* FrO4Rb2Ta [I-42m, No. 121], under biaxial strain of +2% in the (001) plane: DD-PBE0 calculated direct gap Eg,dir 6.562 eV